When an O vacancy (charge +1; the missing O was bonded to 1 In and 2 Ga; nearest metals Ga at 1.7 Å, Ga at 2.2 Å, In at 2.5 Å, Ga at 3.1 Å and Ga at 3.4 Å) in amorphous phase of In-Ga-Zn-O with 1:4:1 cation stoichiometry is calculated with HSE06 on r2SCAN geometries (remark: not checked against measurements; a learned potential made the glass; this form is never the stable one in HSE06), the standard deviation σ of the entire In, Ga and H hyperfine pattern in ESR is 103.6 mT, the rms width of the whole ESR spectrum from In, Ga and H hyperfine coupling with the dominant nucleus omitted is 5.8 mT and the fractional spin participation ratio in a supercell of approximately 170 atoms is 0.025.

When an isolated pair of neutral He and Ca atoms (lowest electronic state found, relative to the separate atoms) is calculated with scalar-relativistic LDA (remark: not checked against measurements), the interaction energy at a separation of 0.6 Å is 80.40 eV, the interaction energy at a separation of 0.7 Å is 52.10 eV, the interaction energy at a separation of 0.8 Å is 35.53 eV, the interaction energy at a separation of 0.9 Å is 24.73 eV, the interaction energy at a separation of 1 Å is 17.21 eV and the interaction energy at a separation of 1.1 Å is 11.86 eV.

When a Cl atom (bonded to Zr, and to Ir of the surface; one of 3 alike) of intact adsorbed ZrCl4 on pristine iridium (111) substrate (adsorption density 0.98 nm⁻²) is calculated with r2SCAN ΔSCF on r2SCAN+rVV10 geometries (remark: not checked against measurements), the ΔBE(Cl 2p3/2) vs. Cl bonded to Zr in ZrCl₄(g) (adsorbate-free surface work function Φ added) is -2.18 eV, the Cl 2p3/2 initial-state shift vs. Zr-bound Cl in ZrCl₄(g), adsorbate-free surface work function added is 0.46 eV and the Cl 2p3/2 final-state shift (screening part only) vs. Zr-bonded Cl in ZrCl₄(g), after adding the adsorbate-free surface work function is -2.64 eV.

We ran ωB97M-V//ωB97X-D3(BJ) on the gas-phase dissociative ionization e⁻ + WF5(OSiMe3) → WF4(OSiMe3)⁺ + F + 2 e⁻ (remark: not checked against measurements) and found that its 0 K thermochemical threshold energy is 12.34 eV.

We ran r2SCAN + a Boltzmann size-effect model on LaPd (Cmcm, orthorhombic) (monocrystalline with (101) top facet, current flow in the plane of that facet and normal to [101̄], zero surface specularity) (remark: not checked against measurements; its bulk resistivity comes from a calculation that missed its lab check) and found that its resistivity of a 5 nm wide square wire at 295 K is 70.3 μΩ cm, its resistivity of a 10 nm wide square wire at 295 K is 49.3 μΩ cm and its resistivity of a 20 nm wide square wire at 295 K is 39.3 μΩ cm.

When F diffusion into the Cu(111) surface (F coverage 2.0 × 10¹⁴ cm⁻², on-surface → subsurface (to 2.15 Å depth), lowest-energy site for each) is calculated with r2SCAN+rVV10 + harmonic transition-state theory on rescaled rev-vdW-DF2 geometries and vibrations (remark: not checked against measurements), the decimal logarithm of the rate constant k in reciprocal seconds at 200 °C is -19.0, the decimal logarithm of the rate constant k in reciprocal seconds at 300 °C is -13.5 and the decimal logarithm of the rate constant k in reciprocal seconds at 400 °C is -9.7.

We ran B2GP-PLYP-D3(BJ)//ωB97X-D3(BJ) on the capture of a free electron by vapor-phase ZrCl(OH)₂ with dissociation to ZrCl(OH)⁻ + OH (remark: not checked against measurements) and found that its 0 K thermochemical threshold energy is 4.70 eV.

We ran r2SCAN+rVV10 on the etch step (*C)3SiH + HF(g) → (*C)3SiF + H2(g) (HF replacing H) on 4H-SiC(0001) surface with each topmost Si atom terminated by one H atom (periodic slab with a lateral area of 0.98 nm²) (remark: on the hexagonally stacked one of this polytype's two terraces) and found that its barrier ZPE correction (referenced to the adsorbed initial state) is -0.06 eV, its ΔZPE (separated reactants → TS) is -0.04 eV, its ΔZPE for reactant adsorption is 0.03 eV and its vibrational zero-point energy of the separated products relative to that of the separated reactants is -0.13 eV.

When the gas-phase reaction AlH2(iBu) → AlH2 + iBu is calculated with a collision-limit estimate on ωB97M-V//PBE0-D3(BJ) (remark: not checked against measurements), the upper bound on log10(k∞/s⁻¹) at 200 °C is -17.9, the upper bound on log10(k∞/s⁻¹) at 300 °C is -11.5 and the upper bound on log10(k∞/s⁻¹) at 400 °C is -7.0.

When the gas-phase reaction RuI → Ru + I is calculated with PBE0-D3(BJ) (remark: spin-orbit coupling is treated only roughly), the Ru-I internuclear distance to the outgoing ligand in the undissociated reactant is 2.565 Å, the total Wiberg-Mayer bond order to the leaving ligand is 0.93, the relaxed bond force constant k_relaxed for the bond that dissociates is 153 N/m, the net Bader charge on the leaving group in the reactant is -0.42 e and the electronic dissociation energy with fragments kept at their geometries in the reactant is 279 kJ/mol.

We ran HSE06 (partly with r2SCAN force constants) + T-matrix and Boltzmann transport on a Si interstitial in germanium (neutral, defect concentration 1 × 10²⁰ cm⁻³) (remark: the same calculation in r2SCAN missed its lab check; from a small supercell, whose images affect the defect strongly) and found that its κ_lat at room temperature with defect-induced IFC changes alone (defect mass set to zero) is 37.8 W/(m K).

When the band of the symmetric N-H stretch of hydrogen-bonded NH2 bonded to two Si (one mode per cell) at the reacting site after the step N-MoCl4* + NH3 → N-MoCl3(NH2)* + HCl (earlier: MoCl5 binds at N-H and loses Cl as HCl; one surface proton had also moved) on β-Si₃N₄(0001) surface terminated with 6.0 NH₂ and 6.0 NH per nm² (lateral cell size 1.5 nm²) is calculated with rev-vdW-DF2 (remark: such values missed their lab check in r2SCAN+rVV10; the product may have lower forms), the harmonic wavenumber is 2839 cm-1.

We ran ωB97M-V//r2SCAN+rVV10 on an inhibitor layer of (diethylamino)trimethylsilane (bound by SiMe3(NEt2) + H* → SiC3H9* + C4H11N) on methylated a-SiO₂ slab modeling SiOCH, bearing 2.8 Si-CH₃ groups and 1.4 OH groups per nm² (lateral cell area: 1.45 nm²) (remark: r2SCAN+rVV10 missed its lab check on layers' densities and losses; another form might fill its gaps; one patch of a glass that a learned potential made; the slab may have a lower form) and found that its coverage-dependent reaction energy per added molecule (0 to 0.7 molecules per nm²) is -1.06 eV and its coverage-dependent reaction energy per added molecule (0.7 to 1.4 molecules per nm²) is 0.11 eV.

We ran r2SCAN+rVV10 on rutile-phase TiO₂ containing 2 Al in place of Ti and 1 vacant O site per 8 formula units (most stable configuration found, (101)-oriented film, -2% in-plane biaxial strain, P1 symmetry) (remark: not checked against measurements) and found that its strain-induced energy change ΔE from the zero-stress state is 26.9 meV per formula unit and its mean of the two in-plane principal stresses (tension taken as positive) is -7.4 GPa.

We ran ωB97M-V//ωB97X-D3(BJ) on the gas-phase dissociation LuI2 → LuI + I (remark: not checked against measurements) and found that its BDE(0 K) is 2.90 eV.

We ran r2SCAN+rVV10 on wz-GaN:Be,Si with 8.33% Be and 8.33% Si as percentages of all cation sites (zero stress, one Ga₄₀Be₄Si₄N₄₈ special quasirandom structure (SQS), single-domain) (remark: not checked against measurements) and found that its elastic tensor component C11 is 376 GPa, its elastic tensor component C12 is 135 GPa, its elastic tensor component C13 is 97 GPa, its elastic tensor component C33 is 403 GPa and its elastic tensor component C44 is 102 GPa.

When a substrate-free Hf₀.₅Zr₀.₅O₂ film 6 cation layers thick, cut parallel to the (100) plane of the monoclinic P21/c crystal (alternating Hf and Zr planes, 2 O adsorbed as peroxide on each surface per 27 Å² cell) is calculated with r2SCAN+rVV10 (remark: not checked against measurements), the average net cation charge from Bader analysis in cation layer 1 from the surface, mean of both surfaces is 2.59 e, the average net cation charge from Bader analysis in cation layer 2 from the surface, mean of both surfaces is 2.66 e and the average net cation charge from Bader analysis in cation layer 3 from the surface, mean of both surfaces is 2.66 e.

When adsorbed Si₂H₆ + adsorbed F → adsorbed SiH₃SiH₂ + adsorbed HF on Si-terminated NbSi₂(101̄2) is calculated with rev-vdW-DF2, the Si-H bond length in the transition state (breaking bond) is 2.20 Å, the hydrogen-fluorine distance in the activated complex (bond being formed) is 1.12 Å, the magnitude of the TS imaginary frequency with the slab atoms held fixed is 580 cm-1, the transition-state net Bader charge of the adsorbate is -0.78 e and the change in forward activation energy on including zero-point energy is -0.08 eV.

We ran DFT-r2SCAN on Pca2₁ HfO₂ ((111) layer biaxially strained by +2%) (remark: not checked against measurements) and found that its mean static dielectric constant at fixed strain is 24.2, its static dielectric constant normal to the film at fixed strain is 22.3, its mean high-frequency relative permittivity is 4.69, its ε_a at fixed strain (static, long axis) is 20.3, its κ along b (static, fixed strain) is 26.7 and its ε_33^S (static, polar axis c) is 25.4.

We ran r2SCAN-D4//PBE0-D3(BJ) on the gas-phase reaction TeH(vinyl) → TeH + vinyl (remark: not checked against measurements; spin-orbit coupling is treated only roughly) and found that its bond dissociation enthalpy at 298 K is 238.3 kJ/mol.

We ran r2SCAN + Landauer transport on Cu substituting for Si at the (110) twin boundary in MnP-type NiSi (1.47 solute atoms per nm²) (remark: this method missed its lab check on pure metals' clean boundaries; may not be converged) and found that its impurity-induced excess boundary resistance (resistance × area) is 0.080 fΩ m², its area-specific resistance is 1.25 fΩ m², its mean reflection coefficient for electrons is 43.0 % and its G/A (Landauer) is 0.3449 ×10¹⁵ S/m².

We ran HSE06 ΔSCF on r2SCAN geometries on a H interstitial complexed with B substituting for Al in aluminium nitride (charge +1, atom: N with 1 B at 1.53 Å and 3 Al at 1.95 to 1.99 Å, 1.5 Å from the defect) (remark: such values missed their lab check) and found that its N 1s core-level binding energy shift from the defect-free crystal is 1.39 eV.

When an O atom (neighbours Ga at 1.90 Å (which has 5 O), Zn at 2.01 Å (5 O), In at 2.12 Å (6 O), Zn at 2.44 Å (4 O), In at 2.64 Å (6 O); 2.62 Å from the defect) at interstitial H (charge -1; as H on metal; nearest metals Zn at 1.6 Å, In at 2.1 Å, Zn at 2.8 Å, In at 3.0 Å and Ga at 3.3 Å) in amorphous InGaZnO₄ is calculated with LAK ΔSCF on r2SCAN geometries (remark: not checked against measurements; a learned potential made the glass; usually not the lowest form at this charge; without the cell's charged background, about 0.2 eV higher per unit of positive charge), the O 1s core-level shift (CLS) from the mean O binding energy in the pristine film is -0.57 eV.

We ran harmonic transition-state theory on RPBE//rev-vdW-DF2 on the dissociation of adsorbed CH₃CHCH₃ into adsorbed CH₃CCH₃ and H on the N/Ti-terminated TiN(100) surface and found that its base-10 logarithm of the forward reaction rate constant in s⁻¹ at 200 °C is -4.9, its base-10 logarithm of the forward reaction rate constant in s⁻¹ at 300 °C is -1.9, its base-10 logarithm of the forward reaction rate constant in s⁻¹ at 400 °C is 0.3 and its lg(k_rev/s⁻¹) at 300 °C, site-normalised, unit coverages is 13.1.

When the gas-phase dissociative electron attachment e⁻ + GeCl2(OH2) → GeCl(OH2) + Cl⁻ is calculated with ωB97M-V//ωB97X-D3(BJ) (remark: not checked against measurements), the 0 K thermochemical threshold energy is 0.62 eV.

We ran ωB97M-V//ωB97X-D3(BJ) on the gas-phase dissociative ionization e⁻ + IrO2(OH) → IrO2⁺ + OH + 2 e⁻ (remark: not checked against measurements) and found that its 0 K thermochemical threshold energy is 14.07 eV.

When bis(cyclopentadienyl)dihydridomolybdenum adsorbed on a full inhibitor layer of bis(dimethylamino)dimethylsilane (bound by SiMe2(NMe2)2 + H* → SiC4H12N* + C2H7N; 1.8 per nm²) on a-Al₂O₃ with an OH site density of 7.2 sites/nm² (lateral cell area: 1.11 nm²) is calculated with transition-state theory on optB88-vdW//r2SCAN+rVV10 (remark: not checked against measurements; one patch of a glass that a learned potential made; the slab has a lower form; with estimated vibrations), the Arrhenius activation energy of molecular desorption at 250 °C is 0.67 eV, the log10 k_des (k_des in s⁻¹) for desorption of the intact molecule at 150 °C is 9.0, the log10 k_des (k_des in s⁻¹) for desorption of the intact molecule at 250 °C is 10.6 and the log10 k_des (k_des in s⁻¹) for desorption of the intact molecule at 350 °C is 11.6.

We ran DD-r2SCAN + one-dimensional multiphonon theory with HSE06 coupling on S substituting for O in monoclinic zirconium oxide (P2₁/c, monoclinic) (3-coordinate O site, mean O–Zr bond length 2.09 Å, spin-only moments 1 μB (charge +1) and 0 μB (charge 0)) (remark: it has rearranged away from the named sites; one charge is never the lowest (negative U); the host also self-traps holes; depends on where the coupling is taken; such values missed their lab check badly, and real capture can be far faster) and found that its direct non-radiative multiphonon capture cross-section for holes at room temperature, defect initially in charge state 0 is 1.1e-17 cm².

We ran RPBE ΔSCF on r2SCAN+rVV10 geometries on a C atom (in C2H5; bonded to 2 H and C, and to Rh of the surface) of the adsorbed product of the step ZnEt2 → ZnEt* + Et* on pristine rhodium (111) substrate (adsorption density 1.01 nm⁻²) (remark: its lab check passed, but had no case like this; the product may have lower forms) and found that its Fermi-referenced C 1s XPS binding energy calibrated to a single measured peak is 283.01 eV.

We ran RPBE//rev-vdW-DF2 on the (112̄1) Al₃Ni₂ surface (P3̄m1, trigonal) (outer planes as cut: Al/Ni/Al/Al at depths of 0.0/0.3/0.7/1.2 Å, axes: 4.0 × 4.0 × 4.9 Å) (remark: not checked against measurements) and found that its E_surf (at mid-range chemical potentials) is 1.71 J/m².

When a pair of neutral O atoms in vacuum (lowest electronic state found, classical scattering, repulsive part of the potential, vs. center-of-mass energy) is calculated with scalar-relativistic MP2 (remark: not checked against measurements; less sure, as one determinant describes the pair poorly; the basis may hold a barely bound electron too tightly), the momentum-transfer cross section at 100 eV is 1.22 Å², the momentum-transfer cross section at 300 eV is 0.696 Å², the momentum-transfer cross section at 1000 eV is 0.295 Å² and the momentum-transfer cross section at 3000 eV is 0.101 Å².

We ran DFT-HSE06 on an O atom (bonded to 4 La at 2.31 to 2.96 Å; 5.3 Å into the amorphous La2O3 from the interface) in a stack of amorphous La2O3 on amorphous SiO2 (remark: one small model of the interface) and found that its ground-state intrinsic atomic orbital charge q_IAO of O is -0.77 e.